Relaxed structures from a DFT study of Pd at the Σ13 (431)[-111] symmetric tilt grain boundary in fcc Cu

They can include metastable forms and reference structures, such as a clean host or a free molecule. Learned potentials proposed many of the starting structures, and made any amorphous part.

A periodic cell (Cu204), relaxed in r2SCAN with the first 30 atoms held:
204
Lattice="8.2576 5.2632 0 -2.0644 10.5264 0 0 0 24.3957" pbc="T T T"
Cu -0.011 1.46 0
Cu 4.099 2.841 0
Cu 1.796 4.2 0
Cu 4.048 5.269 0
Cu 2.053 6.723 0
Cu -0.03 8.105 0
Cu 6.164 8.105 0
Cu 3.86 9.463 0
Cu -0.081 10.531 0
Cu 6.112 10.532 0
Cu 4.118 11.986 0
Cu 5.925 14.727 0
Cu 0.014 5.767 1.167
Cu 6.208 5.767 1.167
Cu 2.079 11.029 1.167
Cu 2.089 2.034 1.319
Cu 4.154 7.297 1.319
Cu 6.218 12.56 1.319
Cu -0.046 3.351 1.593
Cu 2.018 8.614 1.593
Cu 4.084 13.877 1.593
Cu -0.046 3.351 22.803
Cu 2.018 8.614 22.803
Cu 4.084 13.877 22.803
Cu 2.089 2.034 23.076
Cu 4.154 7.297 23.076
Cu 6.218 12.56 23.076
Cu 0.014 5.767 23.229
Cu 6.208 5.767 23.229
Cu 2.079 11.029 23.229
Cu 4.13 4.697 2.21
Cu 0.003 9.972 2.211
Cu 6.199 9.967 2.214
Cu 0.052 0.908 2.39
Cu 2.116 6.163 2.39
Cu 4.182 11.421 2.38
Cu 2.075 12.859 2.749
Cu 0.013 7.604 2.75
Cu 6.207 7.602 2.752
Cu 2.031 3.76 3.071
Cu 4.097 9.015 3.063
Cu 6.164 14.291 3.061
Cu 0.02 5.156 3.515
Cu 6.213 5.153 3.509
Cu 2.082 10.409 3.507
Cu 2.084 1.344 3.803
Cu 4.15 6.591 3.797
Cu 6.216 11.868 3.799
Cu 0.003 2.739 4.136
Cu 2.067 7.989 4.131
Cu 4.132 13.259 4.105
Cu 4.12 4.122 4.562
Cu -0.007 9.406 4.559
Cu 6.187 9.401 4.566
Cu 4.146 10.825 4.833
Cu 0.017 0.316 4.854
Cu 2.081 5.569 4.863
Cu 0.016 6.993 5.213
Cu 6.208 6.988 5.208
Cu 2.071 12.238 5.209
Cu 4.124 8.381 5.548
Cu 6.194 13.675 5.549
Cu 2.059 3.143 5.573
Cu 6.198 4.546 5.917
Cu 0.004 4.555 5.939
Cu 2.064 9.8 5.923
Cu 4.136 5.957 6.253
Cu 0.003 11.25 6.262
Cu 6.201 11.253 6.255
Cu 4.136 12.66 6.544
Cu 0.013 2.137 6.62
Cu 2.081 7.384 6.628
Cu 4.123 3.516 6.995
Cu 0.004 8.813 6.98
Cu 6.189 8.803 6.983
Cu 2.06 4.963 7.346
Cu 4.121 10.193 7.27
Cu 6.197 15.497 7.317
Cu 0.024 6.4 7.641
Cu 6.214 6.384 7.621
Cu 2.055 11.621 7.648
Cu 4.141 7.748 8.022
Cu 6.216 13.084 8.021
Cu 2.065 2.538 8.06
Cu -0.014 3.937 8.395
Cu 6.183 3.946 8.357
Cu 2.057 9.186 8.389
Cu 4.118 5.352 8.692
Cu 0 10.642 8.698
Cu 6.175 10.653 8.675
Cu 4.129 12.069 8.894
Cu 0.036 1.512 9.105
Cu 2.128 6.785 9.165
Cu 0.029 8.203 9.441
Cu 6.198 8.174 9.433
Cu 4.12 2.865 9.475
Cu 4.103 9.52 9.699
Cu 2.025 4.359 9.815
Cu 6.158 14.909 9.787
Cu 0.019 5.828 9.995
Cu 6.197 5.821 9.982
Cu 2.04 10.995 10.134
Cu 6.288 12.489 10.524
Cu 2.102 1.892 10.589
Cu 4.191 7.178 10.656
Cu 4.124 13.824 10.823
Cu -0.014 3.223 10.87
Cu 2.055 8.569 10.928
Cu 4.122 4.736 11.034
Cu -0.021 10.01 11.049
Cu 6.219 10.021 11.021
Cu 4.174 11.437 11.104
Cu 0.277 1.057 12.165
Cu 2.123 3.748 12.197
Cu 0.127 5.225 12.207
Cu 6.263 5.288 12.206
Cu 2.33 6.326 12.162
Cu 0.035 7.672 12.185
Cu 6.226 7.714 12.185
Cu 4.118 9.164 12.195
Cu 2.149 12.774 12.194
Cu 6.192 14.329 12.197
Cu -0.035 9.998 13.35
Cu 4.166 11.42 13.302
Cu 4.113 4.725 13.364
Cu 6.215 10.007 13.378
Cu -0.022 3.204 13.517
Cu 2.048 8.554 13.457
Cu 4.118 13.81 13.568
Cu 4.183 7.165 13.716
Cu 2.089 1.879 13.794
Cu 6.286 12.479 13.858
Cu 2.028 10.983 14.258
Cu 0.007 5.819 14.414
Cu 6.181 5.809 14.427
Cu 2.012 4.347 14.58
Cu 6.145 14.898 14.61
Cu 4.092 9.501 14.694
Cu 4.11 2.853 14.917
Cu 0.023 8.193 14.955
Cu 6.189 8.161 14.961
Cu 2.122 6.776 15.227
Cu 0.027 1.501 15.29
Cu 4.12 12.061 15.505
Cu 4.105 5.341 15.705
Cu -0.011 10.634 15.696
Cu 6.161 10.643 15.72
Cu -0.026 3.925 16
Cu 6.173 3.935 16.042
Cu 2.048 9.178 16.006
Cu 2.057 2.529 16.332
Cu 4.134 7.736 16.372
Cu 6.208 13.075 16.371
Cu 2.046 11.611 16.745
Cu 0.016 6.391 16.758
Cu 6.207 6.375 16.779
Cu 2.05 4.954 17.049
Cu 4.112 10.182 17.124
Cu 6.188 15.487 17.079
Cu 4.113 3.507 17.401
Cu -0.004 8.806 17.417
Cu 6.181 8.796 17.413
Cu 0.007 2.129 17.776
Cu 2.075 7.377 17.766
Cu 4.13 12.652 17.853
Cu 4.13 5.948 18.142
Cu -0.003 11.244 18.133
Cu 6.194 11.245 18.14
Cu -0.003 4.546 18.457
Cu 6.192 4.539 18.481
Cu 2.057 9.792 18.474
Cu 2.053 3.136 18.824
Cu 4.118 8.373 18.848
Cu 6.189 13.668 18.846
Cu 0.013 6.987 19.182
Cu 6.204 6.981 19.188
Cu 2.067 12.231 19.185
Cu 0.014 0.31 19.542
Cu 2.077 5.564 19.531
Cu 4.141 10.819 19.562
Cu 4.116 4.117 19.834
Cu -0.012 9.401 19.837
Cu 6.183 9.395 19.831
Cu 0.001 2.733 20.261
Cu 2.064 7.984 20.265
Cu 4.129 13.253 20.291
Cu 2.082 1.338 20.593
Cu 4.148 6.585 20.599
Cu 6.213 11.862 20.596
Cu 6.21 5.148 20.888
Cu 0.017 5.152 20.88
Cu 2.079 10.404 20.89
Cu 2.029 3.757 21.325
Cu 4.095 9.011 21.331
Cu 6.161 14.287 21.334
Cu 0.011 7.6 21.644
Cu 6.205 7.598 21.643
Cu 2.073 12.855 21.645
Cu 0.051 0.903 22.007
Cu 2.116 6.16 22.007
Cu 4.181 11.417 22.017
Cu 4.128 4.693 22.186
Cu 0 9.967 22.186
Cu 6.197 9.961 22.183

A periodic cell (Cu203Pd), relaxed in r2SCAN with the first 30 atoms held:
204
Lattice="8.2576 5.2632 0 -2.0644 10.5264 0 0 0 24.3957" pbc="T T T"
Cu -0.011 1.46 0
Cu 4.099 2.841 0
Cu 1.796 4.2 0
Cu 4.048 5.269 0
Cu 2.053 6.723 0
Cu -0.03 8.105 0
Cu 6.164 8.105 0
Cu 3.86 9.463 0
Cu -0.081 10.531 0
Cu 6.112 10.532 0
Cu 4.118 11.986 0
Cu 5.925 14.727 0
Cu 0.014 5.767 1.167
Cu 6.208 5.767 1.167
Cu 2.079 11.029 1.167
Cu 2.089 2.034 1.319
Cu 4.154 7.297 1.319
Cu 6.218 12.56 1.319
Cu -0.046 3.351 1.593
Cu 2.018 8.614 1.593
Cu 4.084 13.877 1.593
Cu -0.046 3.351 22.803
Cu 2.018 8.614 22.803
Cu 4.084 13.877 22.803
Cu 2.089 2.034 23.076
Cu 4.154 7.297 23.076
Cu 6.218 12.56 23.076
Cu 0.014 5.767 23.229
Cu 6.208 5.767 23.229
Cu 2.079 11.029 23.229
Cu 4.127 4.695 2.208
Cu -0.004 9.957 2.208
Cu 6.192 9.96 2.211
Cu 0.049 0.895 2.388
Cu 2.114 6.158 2.389
Cu 4.178 11.421 2.387
Cu 2.075 12.859 2.748
Cu 0.01 7.594 2.752
Cu 6.204 7.596 2.751
Cu 2.028 3.751 3.071
Cu 4.093 9.013 3.071
Cu 6.157 14.277 3.073
Cu 0.013 5.141 3.513
Cu 6.207 5.143 3.509
Cu 2.076 10.401 3.508
Cu 2.079 1.327 3.796
Cu 4.145 6.59 3.799
Cu 6.209 11.855 3.803
Cu -0.004 2.72 4.133
Cu 2.061 7.982 4.133
Cu 4.127 13.249 4.127
Cu 4.112 4.126 4.557
Cu -0.018 9.386 4.561
Cu 6.177 9.388 4.564
Cu 0.007 0.295 4.859
Cu 2.073 5.558 4.862
Cu 4.136 10.818 4.853
Cu 0.007 6.974 5.21
Cu 6.199 6.974 5.207
Cu 2.068 12.237 5.197
Cu 2.047 3.121 5.561
Cu 4.114 8.381 5.563
Cu 6.18 13.65 5.569
Cu -0.009 4.527 5.932
Cu 6.187 4.532 5.925
Cu 2.053 9.788 5.925
Cu 4.126 5.965 6.258
Cu -0.007 11.227 6.252
Cu 6.19 11.229 6.262
Cu 0 2.106 6.623
Cu 2.069 7.372 6.625
Cu 4.132 12.635 6.6
Cu 4.108 3.524 6.966
Cu -0.019 8.784 6.985
Cu 6.174 8.78 6.983
Cu 2.045 4.937 7.329
Cu 4.109 10.187 7.312
Cu 6.175 15.465 7.332
Cu 0.008 6.371 7.626
Cu 6.199 6.371 7.629
Cu 2.063 11.632 7.607
Cu 2.046 2.508 8.046
Cu 4.122 7.767 8.058
Cu 6.191 13.031 8.064
Cu -0.032 3.898 8.384
Cu 2.036 9.165 8.386
Cu 4.104 14.426 8.363
Cu 4.103 5.353 8.681
Cu -0.026 10.622 8.679
Cu 6.169 10.609 8.685
Cu 4.153 11.981 9.045
Cu 0.027 1.485 9.139
Cu 2.094 6.746 9.127
Cu 4.076 2.911 9.401
Cu -0.016 8.164 9.45
Cu 6.173 8.157 9.454
Cu 1.993 4.335 9.793
Cu 4.065 9.591 9.788
Cu 6.149 14.857 9.795
Cu -0.013 5.791 9.967
Cu 6.178 5.778 9.971
Cu 2.058 11.076 9.958
Cu 2.113 1.907 10.617
Cu 4.175 7.153 10.623
Cu 6.268 12.396 10.657
Cu -0.037 3.231 10.881
Cu 2.035 8.477 10.875
Pd 4.063 13.661 10.929
Cu 4.058 4.746 11.038
Cu -0.022 10.018 11.026
Cu 6.146 10.002 11.039
Cu 0.267 1.09 12.213
Cu 2.043 3.812 12.209
Cu 0.051 5.279 12.189
Cu 6.246 5.312 12.207
Cu 2.318 6.332 12.239
Cu 0.033 7.706 12.225
Cu 6.222 7.713 12.226
Cu 4.127 9.065 12.192
Cu 2.126 10.517 12.169
Cu 6.216 14.371 12.218
Cu 2.029 12.936 12.346
Cu 4.336 11.553 12.517
Cu 4.103 4.782 13.375
Cu 6.191 10.042 13.379
Cu -0.01 10.051 13.368
Cu -0.032 3.255 13.535
Cu 2.045 8.514 13.527
Cu 4.116 13.832 13.586
Cu 2.081 1.932 13.838
Cu 4.18 7.191 13.803
Cu 6.264 12.478 13.817
Cu 0.014 5.846 14.408
Cu 6.197 5.841 14.43
Cu 2.075 11.112 14.39
Cu 2.016 4.379 14.604
Cu 4.087 9.647 14.586
Cu 6.162 14.921 14.615
Cu 4.114 2.949 14.978
Cu 0.002 8.214 14.963
Cu 6.182 8.207 14.968
Cu 0.031 1.53 15.298
Cu 2.108 6.787 15.275
Cu 4.171 12.052 15.275
Cu 4.117 5.393 15.726
Cu -0.005 10.661 15.722
Cu 6.186 10.661 15.72
Cu -0.016 3.948 16.012
Cu 6.182 3.948 16.032
Cu 2.055 9.212 16.003
Cu 4.131 7.815 16.342
Cu 6.2 13.08 16.348
Cu 2.064 2.552 16.359
Cu 0.019 6.407 16.765
Cu 6.208 6.407 16.78
Cu 2.083 11.666 16.762
Cu 2.057 4.974 17.072
Cu 4.123 10.235 17.066
Cu 6.189 15.502 17.08
Cu 4.121 3.554 17.426
Cu -0.004 8.82 17.417
Cu 6.185 8.82 17.418
Cu 0.012 2.145 17.784
Cu 2.079 7.406 17.772
Cu 4.143 12.664 17.775
Cu 4.135 5.997 18.142
Cu 0.009 11.261 18.142
Cu 6.201 11.26 18.138
Cu 0.002 4.56 18.467
Cu 6.195 4.557 18.475
Cu 2.068 9.821 18.462
Cu 2.058 3.152 18.839
Cu 4.123 8.413 18.833
Cu 6.188 13.676 18.834
Cu 0.016 7 19.185
Cu 6.208 7 19.193
Cu 2.08 12.261 19.186
Cu 0.017 0.32 19.541
Cu 2.082 5.584 19.538
Cu 4.146 10.844 19.536
Cu 4.12 4.148 19.838
Cu -0.008 9.411 19.834
Cu 6.185 9.412 19.835
Cu 0.003 2.742 20.268
Cu 2.069 8.005 20.262
Cu 4.132 13.266 20.265
Cu 2.087 1.348 20.596
Cu 4.151 6.611 20.596
Cu 6.216 11.874 20.593
Cu 0.021 5.161 20.883
Cu 6.214 5.159 20.886
Cu 2.085 10.422 20.882
Cu 2.032 3.768 21.334
Cu 4.097 9.029 21.331
Cu 6.161 14.292 21.331
Cu 0.013 7.607 21.645
Cu 6.206 7.608 21.649
Cu 2.077 12.87 21.646
Cu 0.052 0.906 22.008
Cu 2.116 6.172 22.006
Cu 4.181 11.433 22.006
Cu 4.133 4.709 22.184
Cu 0.005 9.973 22.183
Cu 6.199 9.974 22.182

A periodic cell (Cu203Pd), relaxed in r2SCAN with the first 30 atoms held:
204
Lattice="8.2576 5.2632 0 -2.0644 10.5264 0 0 0 24.3957" pbc="T T T"
Cu -0.011 1.46 0
Cu 4.099 2.841 0
Cu 1.796 4.2 0
Cu 4.048 5.269 0
Cu 2.053 6.723 0
Cu -0.03 8.105 0
Cu 6.164 8.105 0
Cu 3.86 9.463 0
Cu -0.081 10.531 0
Cu 6.112 10.532 0
Cu 4.118 11.986 0
Cu 5.925 14.727 0
Cu 0.014 5.767 1.167
Cu 6.208 5.767 1.167
Cu 2.079 11.029 1.167
Cu 2.089 2.034 1.319
Cu 4.154 7.297 1.319
Cu 6.218 12.56 1.319
Cu -0.046 3.351 1.593
Cu 2.018 8.614 1.593
Cu 4.084 13.877 1.593
Cu -0.046 3.351 22.803
Cu 2.018 8.614 22.803
Cu 4.084 13.877 22.803
Cu 2.089 2.034 23.076
Cu 4.154 7.297 23.076
Cu 6.218 12.56 23.076
Cu 0.014 5.767 23.229
Cu 6.208 5.767 23.229
Cu 2.079 11.029 23.229
Cu 4.13 4.707 2.214
Cu 0 9.969 2.213
Cu 6.193 9.971 2.212
Cu 0.048 0.905 2.393
Cu 2.113 6.168 2.389
Cu 4.176 11.435 2.392
Cu 0.007 7.605 2.749
Cu 6.202 7.605 2.75
Cu 2.073 12.869 2.752
Cu 2.028 3.762 3.068
Cu 4.09 9.028 3.064
Cu 6.155 14.289 3.069
Cu 0.012 5.154 3.512
Cu 6.206 5.156 3.515
Cu 2.076 10.422 3.514
Cu 2.078 1.343 3.803
Cu 4.142 6.609 3.801
Cu 6.206 11.872 3.802
Cu -0.006 2.737 4.134
Cu 2.057 8.004 4.128
Cu 4.123 13.267 4.137
Cu 4.11 4.146 4.568
Cu -0.021 9.408 4.564
Cu 6.173 9.407 4.56
Cu 0.004 0.313 4.864
Cu 2.07 5.579 4.854
Cu 4.132 10.844 4.86
Cu 0 6.995 5.205
Cu 6.195 6.994 5.21
Cu 2.066 12.263 5.213
Cu 2.047 3.144 5.564
Cu 4.108 8.411 5.559
Cu 6.174 13.672 5.569
Cu -0.015 4.552 5.929
Cu 6.182 4.553 5.94
Cu 2.051 9.822 5.929
Cu 4.122 5.995 6.261
Cu -0.009 11.255 6.265
Cu 6.181 11.254 6.257
Cu -0.003 2.135 6.62
Cu 2.059 7.407 6.607
Cu 4.125 12.665 6.626
Cu 4.108 3.553 6.993
Cu -0.023 8.813 6.981
Cu 6.165 8.809 6.976
Cu 2.041 4.972 7.305
Cu 4.1 10.23 7.325
Cu 6.171 15.489 7.336
Cu -0.008 6.398 7.621
Cu 6.194 6.398 7.635
Cu 2.061 11.665 7.633
Cu 4.115 7.813 8.047
Cu 2.051 2.543 8.052
Cu 6.176 13.066 8.059
Cu -0.065 3.935 8.386
Cu 6.166 3.935 8.407
Cu 2.033 9.214 8.386
Cu 4.116 5.397 8.688
Cu 6.146 10.643 8.677
Cu -0.03 10.653 8.691
Cu 0.023 1.516 9.102
Cu 2.069 6.825 9.072
Cu 4.139 12.032 9.113
Cu -0.033 8.219 9.43
Cu 6.158 8.192 9.441
Cu 4.118 2.919 9.454
Cu 4.064 9.627 9.812
Cu 6.136 14.903 9.82
Pd 1.984 4.408 9.878
Cu 6.199 5.841 10.002
Cu -0.073 5.887 9.983
Cu 2.051 11.086 9.996
Cu 2.091 1.874 10.627
Cu 4.153 7.165 10.582
Cu 6.204 12.441 10.588
Cu -0.073 3.142 10.923
Cu 2.03 8.468 10.881
Cu 4.109 13.732 10.888
Cu -0.007 10.004 11.047
Cu 6.182 10.016 11.031
Cu 4.192 4.751 11.065
Cu 0.136 5.196 12.165
Cu 6.334 5.223 12.208
Cu 2.364 6.286 12.199
Cu 0.035 7.631 12.198
Cu 6.209 7.646 12.231
Cu 4.152 9.034 12.198
Cu 2.17 10.485 12.202
Cu 4.413 11.561 12.222
Cu 2.115 12.908 12.211
Cu 6.234 14.29 12.205
Cu 0.3 1.027 12.297
Cu 2.113 3.734 12.285
Cu 4.148 4.737 13.388
Cu 0.018 9.987 13.378
Cu 6.209 10.001 13.36
Cu -0.013 3.21 13.546
Cu 2.049 8.453 13.517
Cu 4.121 13.73 13.526
Cu 4.176 7.154 13.813
Cu 6.25 12.415 13.808
Cu 2.127 1.874 13.853
Cu 0.022 5.8 14.384
Cu 6.206 5.816 14.415
Cu 2.086 11.065 14.414
Cu 2.038 4.341 14.63
Cu 4.096 9.61 14.584
Cu 6.158 14.878 14.588
Cu 4.135 2.904 14.968
Cu 0 8.161 14.96
Cu 6.189 8.177 14.963
Cu 0.042 1.487 15.292
Cu 2.109 6.746 15.284
Cu 4.177 12.014 15.281
Cu 4.127 5.362 15.729
Cu -0.003 10.615 15.726
Cu 6.194 10.625 15.711
Cu -0.007 3.915 16.013
Cu 2.059 9.17 16.002
Cu 4.125 14.441 16.006
Cu 4.138 7.784 16.344
Cu 6.204 13.047 16.34
Cu 2.074 2.513 16.362
Cu 0.023 6.369 16.757
Cu 6.215 6.377 16.771
Cu 2.088 11.635 16.768
Cu 2.064 4.942 17.083
Cu 4.128 10.205 17.064
Cu 6.191 15.467 17.071
Cu 4.129 3.526 17.421
Cu -0.001 8.785 17.417
Cu 6.192 8.793 17.417
Cu 0.017 2.115 17.779
Cu 2.082 7.377 17.773
Cu 4.148 12.642 17.771
Cu 4.141 5.974 18.143
Cu 0.012 11.231 18.143
Cu 6.206 11.235 18.133
Cu 0.006 4.534 18.468
Cu 6.199 4.534 18.465
Cu 2.07 9.795 18.462
Cu 2.062 3.126 18.84
Cu 4.127 8.391 18.831
Cu 6.192 13.652 18.83
Cu 0.019 6.975 19.183
Cu 6.212 6.979 19.189
Cu 2.084 12.24 19.187
Cu 0.019 0.299 19.538
Cu 2.085 5.564 19.541
Cu 4.149 10.826 19.532
Cu 4.123 4.13 19.836
Cu -0.006 9.39 19.834
Cu 6.187 9.394 19.834
Cu 0.006 2.724 20.266
Cu 2.071 7.987 20.262
Cu 4.135 13.25 20.261
Cu 2.088 1.33 20.597
Cu 4.153 6.596 20.597
Cu 6.217 11.858 20.593
Cu 0.021 5.145 20.884
Cu 6.215 5.145 20.884
Cu 2.086 10.408 20.882
Cu 2.034 3.755 21.329
Cu 4.098 9.018 21.326
Cu 6.162 14.28 21.326
Cu 0.015 7.596 21.642
Cu 6.208 7.598 21.645
Cu 2.08 12.86 21.643
Cu 0.053 0.896 22.008
Cu 2.118 6.161 22.009
Cu 4.182 11.425 22.006
Cu 4.132 4.699 22.185
Cu 0.003 9.96 22.185
Cu 6.196 9.964 22.184

A periodic cell (Cu203Pd), relaxed in r2SCAN with the first 30 atoms held:
204
Lattice="8.2576 5.2632 0 -2.0644 10.5264 0 0 0 24.3957" pbc="T T T"
Cu -0.011 1.46 0
Cu 4.099 2.841 0
Cu 1.796 4.2 0
Cu 4.048 5.269 0
Cu 2.053 6.723 0
Cu -0.03 8.105 0
Cu 6.164 8.105 0
Cu 3.86 9.463 0
Cu -0.081 10.531 0
Cu 6.112 10.532 0
Cu 4.118 11.986 0
Cu 5.925 14.727 0
Cu 0.014 5.767 1.167
Cu 6.208 5.767 1.167
Cu 2.079 11.029 1.167
Cu 2.089 2.034 1.319
Cu 4.154 7.297 1.319
Cu 6.218 12.56 1.319
Cu -0.046 3.351 1.593
Cu 2.018 8.614 1.593
Cu 4.084 13.877 1.593
Cu -0.046 3.351 22.803
Cu 2.018 8.614 22.803
Cu 4.084 13.877 22.803
Cu 2.089 2.034 23.076
Cu 4.154 7.297 23.076
Cu 6.218 12.56 23.076
Cu 0.014 5.767 23.229
Cu 6.208 5.767 23.229
Cu 2.079 11.029 23.229
Cu 4.131 4.708 2.211
Cu 0.004 9.968 2.21
Cu 6.196 9.967 2.213
Cu 0.051 0.903 2.387
Cu 2.116 6.171 2.393
Cu 4.18 11.429 2.391
Cu 0.013 7.602 2.749
Cu 2.079 12.869 2.747
Cu 6.206 7.604 2.751
Cu 2.031 3.764 3.062
Cu 4.097 9.024 3.071
Cu 6.161 14.286 3.065
Cu 0.018 5.151 3.512
Cu 6.211 5.153 3.51
Cu 2.084 10.418 3.516
Cu 2.088 1.346 3.79
Cu 4.15 6.606 3.802
Cu 6.214 11.865 3.801
Cu 0.003 2.733 4.133
Cu 2.068 8.001 4.138
Cu 4.132 13.26 4.13
Cu 4.119 4.141 4.558
Cu -0.008 9.399 4.556
Cu 6.184 9.402 4.566
Cu 0.013 0.31 4.851
Cu 2.08 5.575 4.857
Cu 4.146 10.836 4.864
Cu 0.017 6.982 5.207
Cu 6.207 6.99 5.21
Cu 2.086 12.258 5.208
Cu 2.058 3.149 5.555
Cu 4.123 8.404 5.57
Cu 6.188 13.663 5.558
Cu 0.002 4.544 5.934
Cu 6.188 4.545 5.925
Cu 2.067 9.814 5.941
Cu 0.01 11.262 6.214
Cu 4.133 5.985 6.256
Cu 6.205 11.249 6.263
Cu 0.013 2.125 6.622
Cu 2.081 7.39 6.625
Cu 4.154 12.659 6.623
Cu 4.123 3.546 6.977
Cu -0.004 8.776 6.958
Cu 6.189 8.802 6.986
Cu 2.055 4.969 7.329
Cu 4.133 10.219 7.332
Cu 6.151 15.476 7.307
Cu 0.019 6.388 7.637
Cu 6.199 6.389 7.629
Cu 2.118 11.671 7.634
Cu 2.064 2.579 8.037
Cu 4.137 7.787 8.059
Cu 6.207 13.069 8.062
Cu -0.019 3.932 8.392
Cu 2.087 9.169 8.399
Cu 4.105 14.449 8.393
Cu 4.109 5.369 8.683
Pd -0.005 10.645 8.694
Cu 6.188 10.645 8.686
Cu -0.005 1.534 9.123
Cu 2.104 6.762 9.137
Cu 4.188 12.04 9.122
Cu 4.111 2.923 9.445
Cu 6.181 8.194 9.448
Cu -0.003 8.16 9.467
Cu 2.014 4.354 9.812
Cu 4.101 9.621 9.806
Cu 6.118 14.884 9.83
Cu 0.005 5.809 9.996
Cu 6.177 5.826 9.987
Cu 2.133 11.1 10.034
Cu 2.115 1.913 10.644
Cu 4.172 7.178 10.605
Cu 6.246 12.438 10.612
Cu -0.026 3.229 10.89
Cu 2.044 8.502 10.885
Cu 4.095 13.754 10.879
Cu 4.108 4.759 11.035
Cu 6.184 10.022 11.04
Cu -0.016 9.999 11.095
Cu 0.258 1.054 12.212
Cu 2.071 3.809 12.21
Cu 6.268 5.25 12.201
Cu 0.076 5.256 12.214
Cu 2.329 6.327 12.177
Cu 0.027 7.677 12.219
Cu 6.216 7.678 12.199
Cu 4.134 9.065 12.202
Cu 2.132 10.515 12.24
Cu 4.384 11.583 12.159
Cu 2.089 12.947 12.201
Cu 6.193 14.318 12.218
Cu 4.107 4.755 13.37
Cu -0.027 10.011 13.408
Cu 6.167 10.012 13.372
Cu -0.032 3.222 13.525
Cu 2.031 8.479 13.53
Cu 4.093 13.743 13.523
Cu 2.106 1.906 13.791
Cu 4.166 7.168 13.792
Cu 6.223 12.422 13.795
Cu -0.013 5.811 14.426
Cu 6.183 5.815 14.415
Cu 2.047 11.082 14.444
Cu 2.006 4.355 14.599
Cu 4.066 9.618 14.596
Cu 6.128 14.874 14.607
Cu 4.109 2.922 14.959
Cu -0.023 8.171 14.97
Cu 6.173 8.179 14.957
Cu 0.028 1.494 15.272
Cu 2.09 6.759 15.28
Cu 4.153 12.025 15.281
Cu 4.104 5.37 15.718
Cu -0.029 10.631 15.738
Cu 6.165 10.629 15.72
Cu -0.028 3.913 16.009
Cu 2.034 9.178 16.014
Cu 4.099 14.444 16.01
Cu 2.057 2.525 16.34
Cu 4.121 7.789 16.339
Cu 6.183 13.048 16.345
Cu 0.004 6.377 16.774
Cu 6.2 6.382 16.766
Cu 2.069 11.649 16.781
Cu 2.044 4.948 17.069
Cu 4.107 10.212 17.069
Cu 6.17 15.473 17.073
Cu 4.11 3.535 17.418
Cu -0.021 8.793 17.424
Cu 6.174 8.795 17.416
Cu 0.004 2.118 17.772
Cu 2.068 7.383 17.775
Cu 4.132 12.648 17.776
Cu 4.126 5.978 18.137
Cu -0.003 11.241 18.146
Cu 6.189 11.239 18.14
Cu -0.009 4.535 18.467
Cu 6.184 4.539 18.466
Cu 2.055 9.801 18.468
Cu 2.05 3.131 18.831
Cu 4.114 8.395 18.83
Cu 6.178 13.657 18.834
Cu 0.007 6.98 19.189
Cu 6.201 6.982 19.185
Cu 2.072 12.247 19.192
Cu 0.009 0.303 19.537
Cu 2.073 5.566 19.535
Cu 4.137 10.83 19.536
Cu 4.113 4.134 19.835
Cu -0.017 9.395 19.838
Cu 6.176 9.395 19.835
Cu -0.002 2.726 20.263
Cu 2.062 7.99 20.263
Cu 4.127 13.254 20.265
Cu 2.081 1.335 20.599
Cu 4.146 6.598 20.594
Cu 6.209 11.86 20.596
Cu 0.014 5.146 20.884
Cu 6.208 5.148 20.884
Cu 2.079 10.41 20.885
Cu 2.029 3.756 21.326
Cu 4.092 9.019 21.326
Cu 6.157 14.282 21.328
Cu 0.01 7.598 21.644
Cu 6.204 7.598 21.643
Cu 2.075 12.863 21.646
Cu 0.05 0.898 22.008
Cu 2.114 6.162 22.007
Cu 4.179 11.424 22.008
Cu 4.129 4.701 22.185
Cu -0.001 9.962 22.186
Cu 6.192 9.962 22.185
